Crystal, Case, Theory, Remark, s contribution to the local spin moment in the PAW sphere [electrons], p-orbital spin population in the atom's PAW sphere [electrons]
amorphous InGaZnO4 of low density (4.75 g/cm³), "O atom (neighbours Ga at 1.86 Å (which has 4 O), Ga at 1.87 Å (3 O), Ga at 1.94 Å (4 O); 3.0 Å from the defect) at an O vacancy holding two H (charge +1; as H2; the missing O was bonded to 1 Ga and 2 Zn; nearest metals Ga at 1.8 Å, Zn at 2.6 Å, Zn at 2.8 Å, In at 3.1 Å and Ga at 3.7 Å)", LAK on r2SCAN geometries, a learned potential made the glass; the structure isn't a minimum in HSE06; this form is never the stable one in HSE06, 0.005, 0.059